tetragonal CoY2LaSr [P4/mmm, tetragonal] | r²SCAN | bulk elastic modulus: 36 GPa